Simulation summary

| compound | symmetry | system | theory | remark | result |
|---|---|---|---|---|---|
| gas-phase dissociative ionization e⁻ + Rh(NMe2)3 → Rh(NMe2)2 + NMe2⁺ (rearranged) + 2 e⁻ | - | - | B2GP-PLYP-D3(BJ)//ωB97X-D3(BJ) | not checked against measurements | thermochemical threshold at 0 K 8.47 eV |
| beta-Si₃N₄ | - | hafnium on the silicon site complexed with hafnium on the silicon site, charge -1, spin 1/2, about C1 symmetry, nucleus: N with 2 Si at 1.67 to 1.68 Å and 1 Hf at 2.02 Å, 2.02 Å from the atom with the most spin | PBEsol on HSE06 geometries | - | a_iso(¹⁴N) 7.39 MHz; axial part b of the ¹⁴N hyperfine interaction (A∥ = a_iso + 2b) 1.72 MHz; quadrupolar coupling constant CQ for nitrogen-14 1.33 MHz; Voronoi spin population of the atom 0.056 electrons |
| theta-Al₂O₃ | #12 | oxygen vacancy, O sublattice position coordinated by 3 Al atoms, mean separation 1.79 Å, total spin magnetization 1 μB (charge state +1), 0 μB (charge state 0), metastable state of the +1 defect | HSE06 + one-dimensional multiphonon theory | one charge is never the lowest (negative U); other routes probably dominate; such values missed their lab check badly, and real capture can be far faster | direct non-radiative multiphonon capture cross-section for electrons at 300 K, defect initially in charge state +1 5.3e-20 cm²; direct non-radiative multiphonon capture cross-section for electrons at 150 K, defect initially in charge state +1 1.5e-20 cm²; direct non-radiative multiphonon capture cross-section for electrons at 450 K, defect initially in charge state +1 3.6e-19 cm²; electron trapping coefficient at 300 K via direct multiphonon emission, trap charge state +1 prior to capture 1e-12 cm³/s; thermal activation energy of σn near 300 K, electron capture at q = +1 0.10 eV |
| gaseous SiH2(NHMe2) | - | name: (dimethylamine)dihydridosilicon | binary-encounter-Bethe (BEB) theory on G0W0 levels//ωB97X-D3(BJ) | not checked against measurements | electron-impact total ionization cross section (TICS) at 50 eV 13.6 Å²; electron-impact total ionization cross section (TICS) at 70 eV 13.8 Å²; electron-impact total ionization cross section (TICS) at 100 eV 13.0 Å²; electron-impact total ionization cross section (TICS) at 200 eV 9.86 Å²; electron-impact total ionization cross section (TICS) at 500 eV 5.61 Å²; electron-impact total ionization cross section (TICS) at 1000 eV 3.36 Å² |
| gaseous NFCl | - | name: chlorofluoronitrogen | binary-encounter-Bethe (BEB) theory on Hartree-Fock orbitals with an ωB97M-V threshold | this method missed its lab check | σ_max (total electron-impact ionization) 5.29 Å² |
| gaseous S(OEt)2 | - | name: diethoxosulfur | ωB97M-V//ωB97X-D3(BJ) | not checked against measurements | vertical ionization energy 8.51 eV; adiabatic IE 7.87 eV; adiabatic EA 0.04 eV; anion vertical detachment energy 2.56 eV |
| the aqueous cleavage of the Ge-H bond of Ge(GeH3)(SiH3)2-H (a cluster model of SiGe) by water | - | 3 further explicit waters, in pure water, direct path with no adduct | ωB97M-V/SMD//B3LYP-D4 | this method missed its lab check; ωB97M-V's barriers for Ge and SiGe are far above those from measured etch rates | Gibbs free energy barrier at 25 °C (largest rise from the reactants or any preceding minimum) 193.9 kJ/mol; log10 k (Eyring, per bond, k in s⁻¹, 25 °C, pure water) -21.2 |
| 4H-SiC | #186 | aluminum on the silicon site complexed with vanadium on the silicon site, 4H polytype, charge -1, spin 1/2, on the hexagonal site of Si and the quasi-cubic site of Si, about Cs symmetry, nucleus: Si with 4 C at 1.84 to 1.90 Å, 3.11 Å from the atom with the most spin, mean of 2 alike | DD-PBE0 on HSE06 geometries | the isotropic part lacks core polarization | isotropic ²⁹Si hyperfine parameter A_iso -28.9 MHz; b(²⁹Si) (A∥ = a + 2b) -1.66 MHz |
| wurtzite GaN | P63mc | Mn on Ga's site next to Zn on Ga's site, charge 0, spin 3/2, about Cs symmetry, nucleus: Mn with 4 N at 1.81 to 1.94 Å, part of the defect and with the most spin | HSE06 | transition-metal guests' couplings missed their lab check; the orbital term is left out, and may be large | ⁵⁵Mn A-tensor principal component (smallest in magnitude) -33.4 MHz; manganese-55 hyperfine tensor eigenvalue with the second-largest absolute value -67.8 MHz; A(⁵⁵Mn) principal value of largest magnitude -173 MHz; core-polarization (CP) term of the ⁵⁵Mn isotropic HFCC -255 MHz |
| Ga3AlP4 | P-43m | Ru on Ga's site, an ordered alloy | DD-RSH-CAM | - | highest stable defect charge state 1 e; minimum stable charge state -2 e |
| α-cristobalite SiO₂(101) surface with 4.9 single silanols/nm² | - | etch step (*O)3SiF + HF(g) → (*O)2SiF2 + *OH (HF breaking the Si-O back bond; biaxially strained by -2%), computational cell spanning 1.57 nm² in the surface plane | rev-vdW-DF2//r2SCAN+rVV10 | r2SCAN+rVV10 missed its lab check on barriers; a lower path may exist | activation energy Ea with respect to the adsorbed reactant state 1.59 eV; transition-state energy minus the sum of the isolated reactant energies 0.95 eV; reverse barrier height 0.75 eV |
| cyclo[C(CH₂)CHCHCHCH]* + O* → cyclo[C(CH)CHCHCHCH]* + OH* on Ir(100) | - | - | RPBE//rev-vdW-DF2 | - | activation energy relative to the separately adsorbed reactants 1.35 eV |
| near-interface Ge dangling bond with three Ge back-bonds at GeO₂/Ge(001) | - | 1.5 Å into the Ge from interface 2, total charge -1, reaction: Ge-H → bare Ge + H in a nearby bond | HSE06 | one path at one site in one model; the bonds that change differ from those named; the products have a lower arrangement; not checked against measurements | reverse reaction barrier 0.28 eV |
| C | #227 | substitutional selenium impurity, overall spin moment 1 μB when the defect charge is -1, 0 μB when it is -2, metastable arrangement when it is -1 | HSE06 | such energies were too low in their lab check | Franck-Condon photoionization energy for electron release from charge -2 0.96 eV; vertical emission energy for radiative hole capture at charge state -2 4.34 eV |
| ferroelectric o-phase (Pca21) Hf₀.₅Zr₀.₅O₂ (001) layer between two grounded Ti-terminated TiN (111) contacts | - | t = 8 cation planes, cation-ordered alloy, rock-salt TiN strained to lattice-match the film, sharp single-domain model, P measured from the cubic fluorite phase, Ru substituted for the electrode metal in its first plane at the top interface, P directed toward the top interface | r2SCAN+rVV10 | not checked against measurements | through-thickness electric field in the film (positive along P, negative against it) 8.8 MV/cm |
| WO₃ in the amorphous state | - | reaction W-O + H2O → W-OH + H-O of one molecule with one W-O bond, mean from a sample of 3 typical bonds | r2SCAN on r2SCAN+rVV10 geometries | barely checked against measurements; a learned potential made the glass; its cells are open ones, with large voids; probably about 0.2 eV too low, to judge by coupled cluster on molecules; the search is unsure in glasses with a metal; at some sites the attacked bond doesn't fully break; at some sites a higher saddle may lie on the way | barrier height ΔE‡ relative to the infinitely separated molecule and glass 0.57 eV |
| a-GaZnO (Ga:Zn = 5:1) | - | O atom (of a hydroxyl; neighbours Ga at 1.89 Å (which has 4 O), Ga at 1.92 Å (4 O); H at 0.972 Å; 0.97 Å from the defect) at interstitial H (charge +1; as a hydroxyl; nearest metals Ga at 2.4 Å, Ga at 2.5 Å, Ga at 2.9 Å, Ga at 3.1 Å and Zn at 3.3 Å), spectral broadening 1 eV, measured ZnO peak used as the energy calibration standard | r2SCAN with half a core hole | not checked against measurements; a learned potential made the glass | σ_peak (O K-edge absorption, 1st of 2 peaks) 2.20 Mb; O K-edge XAS intensity at the top of peak 2 of 2 (as a cross section) 0.63 Mb |
| amorphous GeS2 | - | one HCl molecule, at one cell's bottleneck, in a ring of 12 Ge and 12 S atoms, centred 2.68 Å from the nearest atom of the undisturbed glass, closest contact H to S 2.26 Å, at the transition state | r2SCAN+rVV10 | a learned potential made the glass; for the intact gas, which may also react with the glass; the top is approximate, as no saddle converged | overall charge on the molecule by Bader partitioning -0.04 e; internuclear distance of the molecule's bond 1.295 Å; greatest distance moved by any atom of the glass 0.45 Å; strain energy of the glass network 0.24 eV |
| P on Si's site with added H near the interface of SiO2 on Si0.75Ge0.25(001) strained to Si | - | at a depth of 3.5 Å in the Si₀.₇₅Ge₀.₂₅ from interface 1 | HISS | one site in one model; not checked against measurements | energy released on binding a free H atom, with the defect in charge state +1 both before and after 0.82 eV |
| MgCl₂ surface with (101̄4) orientation | - | ligand transfer Cl* + Htfac → tfac* + HCl (tfac = trifluoroacetylacetonate), which hands tfac to a top Mg atom (originally bonded to 5 Cl), simulation cell with a 1.56 nm² cross-section parallel to the surface | HSE06-D3(BJ)//r2SCAN+rVV10 | not checked against measurements | pre-reaction adsorption energy, negative for a bound state -0.98 eV; E_rxn, isolated reactants to isolated products -0.04 eV; energy of the adsorbed products relative to the separated reactants, before desorption 0.21 eV |
| amorphous In-Ga-Zn oxide (In:Ga:Zn = 1:3:2) | - | O atom (bonded to 2 Ga and 1 Zn; 3.00 Å from the defect) at an O vacancy with one H 2.6 Å away (charge -1; as H on metal; the missing O was bonded to 1 Ga and 3 Zn; the metals nearest to the vacant site are Ga at 1.5 Å, Zn at 1.7 Å, Zn at 1.8 Å, Zn at 3.0 Å and Ga at 3.3 Å) | r²SCAN | such values missed their lab check; a learned potential made the glass; metals trap two of the electrons, and in HSE06 such forms are almost never as stable as charge +1 | ¹⁷O QCC (C_Q) 2.87 MHz; asymmetry parameter of the nuclear quadrupole interaction 0.69 |
| clean (0001) surface of ruthenium | - | C atom (bonded to 4 C; C-C 1.52 to 1.54 Å) of intact adsorbed 2,2,6,6-tetramethyl-3,5-heptanedione (enol), θ = 0.63 nm⁻² | r2SCAN ΔSCF on r2SCAN+rVV10 geometries | its lab check passed, but had no case like this | C 1s core-level binding energy (CLBE, Fermi-level reference, aligned to one measured peak) 285.24 eV |
| Pt(111)/m-HfO₂(010)/Pt(111) MIM stack | - | Pt atom (bonded to 1 H at 1.58 Å and 9 Pt at 2.68 to 3.08 Å; bonded to the added H; in the electrode's outer plane) at H on O's site (1.7 Å into the monoclinic HfO2(010) from the electrode's outer plane) in a stack | r²SCAN | one small model of the interface | Bader charge on Pt in the ground state -0.03 e |
| Hf | #194 | rhodium diffusion by exchange with a vacancy, substituting for Hf, as a complex with a vacant Hf site | PBEsol on r2SCAN geometries | the same calculation in r2SCAN missed its lab check on differences between solutes | Ea for diffusion, equilibrium cv 3.02 eV; activation energy for diffusion with a frozen-in vacancy concentration 0.66 eV |